DFT results

Formula  Symmetry  Functional  Result
Bi2OsO6  P-1, No. 2  r²SCAN  Os-projected spin moment magnitude from a calculation with spin-orbit coupling 0.37 μ_B
Rb2HgPuO6  C2/m, No. 12  r²SCAN  Pu-projected spin moment magnitude from a calculation with spin-orbit coupling 1.05 μ_B; O-projected spin moment magnitude from a calculation with spin-orbit coupling 0.06 μ_B; net spin moment with SOC 1.78 μB per formula unit